{"formula": "TiCO₃", "sg": "C2/m", "xc": "r2SCAN+U+rVV10", "calculated direct band gap [eV]": 2.17}
{"formula": "Ti₂GeWN₆", "sg": "P2₁/c", "xc": "DFT-r2SCAN", "mean atomic volume [Å³ per atom]": 12}
{"formula": "BiInWSe₅", "sg": "Pca2₁", "xc": "r2SCAN+rVV10", "remark": "the magnetic order is undecided", "magnetic moment [μ_B/atom]": 0.2}
{"formula": "Mg₃NTe₂", "sg": "Cm", "xc": "r2SCAN+rVV10", "E_form [eV atom⁻¹]": -0.7}
{"formula": "Ni2ReAl", "sg": "I4/mmm", "case": "no spin", "xc": "DFT-r2SCAN", "mean atomic volume [Å³ per atom]": 12}
{"formula": "Fe₁₁Mo₆O₃₂", "sg": "P4̄2m", "xc": "r2SCAN+U", "density [g/cm³]": 5.01, "decomposition energy (negative if stable) [meV per atom]": 81}
{"formula": "GaNbMoO₇", "sg": "P1̄", "xc": "r2SCAN+rVV10", "mean atomic volume [Å³ per atom]": 11}
{"formula": "Zr₃Ti₂Mn₃", "sg": "P6/mmm", "xc": "DFT-r2SCAN", "density [g/cm³]": 6.23, "decomposition energy (negative if stable) [meV per atom]": 16, "energy of cohesion [eV atom⁻¹]": 4.60, "electronic DOS g(EF) [per eV per atom]": 0.86}